Compound	Space group	Case	Method	Remark	Result
an extra Pb atom in amorphous InGaZnO4	-	charge +4, mean over cells' lowest sites	r2SCAN	a learned potential made the glass	net Bader charge of Pb 2.11 e; spin moment of the whole cell (N↑ − N↓) 0 μB
rhombohedral FOY	R-3m, no. 166	As-on-Y substitution, atoms exchanged with reservoirs of the pure elements	HSE06	a hybrid suits this metal reservoir poorly; not checked against measurements	defect formation enthalpy with the Fermi energy at midgap 7.63 eV; favoured charge state with the Fermi energy at the middle of the band gap 0.00 e; E_form at the VBM (q = +2) 2.32 eV; E_form at the VBM (q = 0) 7.63 eV; E_form at the VBM (q = -2) 17.36 eV
In2O3 (amorphous)	-	In atom (bonded to 5 O at 2.02 to 2.27 Å), defect-free quenched configuration #2	HSE06 on r²SCAN geometries	such values missed their lab check, which had only other elements; a learned potential made the glass	nuclear quadrupole interaction constant C_Q(¹¹⁵In) 168 MHz
gas-phase fragmentation of the WH2Cl4⁻ anion to WHCl4⁻ and atomic hydrogen	-	-	ωB97M-V//ωB97X-D3(BJ)	not checked against measurements	E_diss at 0 K 2.18 eV
underdense amorphous InGaZnO4 of density 5.24 g/cm³	-	In atom (neighbours O at 2.05, 2.11, 2.14, 2.16 and 2.48 Å; nearest metal Ga at 3.05 Å; 6.65 Å from the defect) at an O vacancy holding one H (charge 0; as H on metal; the missing O was bonded to 1 In, 1 Ga and 1 Zn; nearest metals Zn at 1.9 Å, In at 2.3 Å, Ga at 3.2 Å, In at 3.7 Å and In at 3.8 Å)	LAK on r²SCAN geometries	not checked against measurements; a learned potential made the glass; it may ionize in a larger cell; the isotropic part lacks core polarization; this form is never the stable one in HSE06	isotropic hyperfine parameter a for In-115 505 MHz; A_min(¹¹⁵In) (hyperfine principal value of smallest magnitude) 502 MHz; principal value of A(¹¹⁵In) with the second-largest magnitude 502 MHz; largest-magnitude eigenvalue of the In-115 hyperfine matrix 510 MHz
amorphous In-Ga-Zn-O (In:Ga:Zn = 1:1:4)	-	Ga atom (bonded to 4 O; 3.88 Å from the defect) at an O vacancy holding two H (charge +2; as one H on metal and a hydroxyl; the missing O was bonded to 4 Zn; nearest metals Zn at 2.0 Å, Zn at 2.3 Å, Zn at 2.3 Å, Zn at 2.3 Å and Zn at 3.5 Å)	HSE06 on r²SCAN geometries	such values missed their lab check; a learned potential made the glass	⁷¹Ga quadrupolar coupling constant C_Q -21.6 MHz
amorphous In-Zn oxide (In:Zn = 1:1)	-	O atom (bonded to 3 In and 1 Zn; 2.72 Å from the defect) at an O vacancy holding one H (charge +1; as H on metal; the missing O was bonded to 1 In and 3 Zn; nearest metals Zn at 1.7 Å, In at 2.2 Å, Zn at 2.4 Å, Zn at 2.5 Å and In at 3.3 Å)	LAK on r²SCAN geometries	such values missed their lab check; a learned potential made the glass	nuclear quadrupole coupling constant C_Q of ¹⁷O -1.93 MHz
wurtzite AlN	P63mc, no. 186	pair made of a vacancy on the Al sublattice and a B-on-Al substitution, charge 0, spin 3/2, about C1 symmetry, nucleus: Al with 4 N at 1.86 to 1.91 Å, 5.28 Å from the atom with the most spin	DD-PBE0 on HSE06 geometries	-	spin-up minus spin-down electron count in the atom's Voronoi cell -0.002 electrons
tetragonal (P42/nmc) Hf0.5Zr0.5O2 with Al on 6.25% of the cation sites and compensating vacancies on 1.56% of the O sites	-	clamped to the polar phase's (111) plane at -1% biaxial strain, in its own lowest orientation, one quasi-random Hf15Zr15Al2O63 cell	r²SCAN+rVV10	this method missed its lab check; the tetragonal cell is distorted, and is tetragonal only on average	mean strain-clamped static permittivity, electronic plus ionic 36.5; clamped out-of-plane static dielectric constant, with the fourfold axis tilted about 55° from the normal 38.3; lowest principal clamped static permittivity ε^S 19.3; intermediate principal value of the clamped static dielectric tensor 44.5; ε_max^S (static, largest principal value) 45.6
gas-phase dissociative electron attachment e⁻ + nHexNH2 → CH3CH2CH2CH2CH2CHNH2 + H⁻	-	parent molecule: hexylamine	r²SCAN-D4//ωB97X-D3(BJ)	not checked against measurements	thermochemical onset at 0 K 2.97 eV
HF adsorbed on bare MgO(100)	-	coverage 0.71 per nm², reacted: split into F (on Mg) and H (on O), 1 F-H bond opened	RPBE-D3//r²SCAN+rVV10	not checked against measurements	energy change on reactive adsorption of the gas-phase molecule (negative if exothermic) -0.98 eV
α-cristobalite SiO2(101) surface with 4.9 single silanol groups per nm²	-	F atom (bonded to Ge) of intact adsorbed GeF4, coverage 0.61 × 10¹⁴ cm⁻²	r²SCAN ΔSCF on r²SCAN+rVV10 geometries	its lab check passed, but had no case like this; at best metastable, as a reacted form is lower	F 1s XPS binding energy referred to the vacuum level of the surface before adsorption and calibrated to a single measured peak 691.60 eV
gas-phase dissociative electron attachment e⁻ + SnH3(SiMe3) → SnH2(SiMe3)⁻ + H	-	-	CCSD(T)//ωB97X-D3(BJ)	not checked against measurements	thermochemical onset at 0 K 1.20 eV
bare C54-TiSi2(001)	-	reaction Hf(NMe2)4 → C8H23HfN4* + H* (by C-H scission; Hf(NMe2)4 = tetrakis(dimethylamido)hafnium) at a full inhibitor layer of acetic acid (bound by AcOH → C2H3O2* + H*; 3.2 per nm²), less one molecule per cell,, 1.57 nm² cell	optB88-vdW//r²SCAN+rVV10	not checked against measurements; the slab has a lower form	ΔE‡ relative to the separated reactants -0.61 eV; transition-state energy relative to the adsorbed state 1.19 eV; shift of the transition-state energy by the inhibitor, inhibited less uninhibited surface, each at its best site 1.70 eV; adsorbed-product state energy with respect to the isolated reactants -0.81 eV
N on O's site in amorphous In-Ga-Zn oxide (In:Ga:Zn = 2:2:1)	-	charge -1, as a nitride ion, with N bonded to In at 2.05 Å, Zn at 2.07 Å, In at 2.08 Å, In at 2.12 Å	r2SCAN	a learned potential made the glass	highest local vibrational mode frequency of the defect (harmonic, frozen host) 658 cm-1; net charge on that N (Bader partitioning) -1.49 e
TaN(100) (cubic, clean, distorted)	-	O atom (in CO; bonded to C, and to Ta of the surface) of reacted CO (turned into CNO (with N from the slab, on Ta)), coverage 0.65 × 10¹⁴ cm⁻²	PBEsol ΔSCF on r²SCAN+rVV10 geometries	its lab check passed, but had no case like this; the thin slab distorts; the surface is metastable, as it has a lower form; includes a rearrangement of the slab; the slab is probably too thin, so it may be 0.4 eV off; other products may be lower	oxygen 1s electron binding energy below the Fermi level after calibration against a single experimental peak 533.54 eV
gas-phase formation of RhH(PF3)2 and BH2Cl from RhCl(PF3)2 and BH3 via ligand exchange	-	-	collision-limit rate theory on r²SCAN-D4//ωB97X-D3(BJ)	not checked against measurements; no saddle was found, and the real rate may be far lower; the pair may be trapped as a complex	log10 of an upper bound on the high-pressure-limit rate coefficient in cm³ molecule⁻¹ s⁻¹ at 100 °C -9.4; log10 of an upper bound on the high-pressure-limit rate coefficient in cm³ molecule⁻¹ s⁻¹ at 200 °C -9.3; log10 of an upper bound on the high-pressure-limit rate coefficient in cm³ molecule⁻¹ s⁻¹ at 300 °C -9.2; log10 of an upper bound on the high-pressure-limit rate coefficient in cm³ molecule⁻¹ s⁻¹ at 400 °C -9.2
gas-phase proton-transfer reaction BCl3 + CH3CH(CH3)OH → BCl2OCH(CH3)2 + HCl	-	-	CCSD(T)//ωB97X-D3(BJ)	-	enthalpy of reaction at 298 K -72.6 kJ/mol
perovskite SrTiO3 with 4 Sr replaced by Ca in a supercell of 8 formula units	-	one quasi-random cell, (001) film clamped to the lattice of LaNiO3, space group Pm	r²SCAN+rVV10	not checked against measurements; for one orientation of the dopants	average length of the bonds to strontium 2.652 angstrom; shortest Sr–ligand distance 2.452 angstrom; effective coordination number of Sr 10.1; maximum deviation of strontium from its ideal crystallographic position 0.13 angstrom; average length of the bonds to calcium 2.513 angstrom; shortest Ca–ligand distance 2.302 angstrom
SiBrI on Si-terminated TiSi(210) (b < c < a setting)	-	-	rev-vdW-DF2	-	shortest adsorbate-to-substrate Br–Ti bond distance 2.67 angstrom; shortest adsorbate-to-substrate Si–Ti bond distance 2.45 angstrom; nearest-neighbor distance from adsorbate Si to surface Si 2.83 angstrom; shortest adsorbate-to-substrate I–Ti bond distance 2.89 angstrom; Br–Si bond distance in the adsorbate 2.43 angstrom; Si–I bond distance in the adsorbate 2.67 angstrom
the reaction Al(C2H5)3* + Ti(N(CH3)2)2Cl2* → Al(C2H5)3Cl* + Ti(N(CH3)2)2Cl* on Al-terminated γ-TiAl(110)	-	-	rev-vdW-DF2	this method puts whole depositions too far uphill	energy of reaction with all species adsorbed separately 0.28 eV
adlayer of MoCp on Mo(321)	-	in-plane cell area 1.67 nm²	rev-vdW-DF2	at best metastable in rev-vdW-DF2	φ (coverage 3.0 nm⁻²) 3.66 eV; average QTAIM (Bader) charge per adsorbate at 3.0 nm⁻² -0.20 e
O vacancy in a stack of amorphous HfO2 sandwiched between TaN(001) electrodes	-	in the a-HfO2 dielectric, 7.2 Å from the terminating plane of the electrode at interface 2, first shell of 3 Hf, density per area 8.0×10¹³ cm⁻²	HSE06	one site in one model	equilibrium defect charge state at the electrode's Fermi level 0.00 e; electrons donated by the defect to the electrode (Bader) -0.01; shortest distance across the vacancy, Hf-Hf 3.20 angstrom
AlRh	Pm-3m, no. 221	suspended 0.98 nm diameter [110]-oriented nanowire, 24 atoms/cell, cell formula Al12Rh12	RPBE on rescaled r²SCAN geometries	this method missed its lab check on elements' work functions	workfunction ϕ 4.32 eV